First-principles data

r2SCAN meta-GGA run on amorphous InGaZnO4, In atom (bonded to 5 O; 3.82 Å from the defect) at an O vacancy holding one H (charge +1; as H on metal; the missing O was bonded to 1 In and 2 Zn; nearest metals Zn at 2.0 Å, In at 2.1 Å, Zn at 2.3 Å, Ga at 2.8 Å and Ga at 3.0 Å) (remark: not checked against measurements; a learned potential made the glass; without the cell's charged background, about 0.2 eV higher per unit of positive charge; with the core hole its sign may differ) finished: In 1s binding energy shift in the initial-state approximation, relative to the In mean in the pristine film = 0.35 eV, initial-state contribution to the In 1s binding energy shift, referenced to the same atom with no defect present = 0.28 eV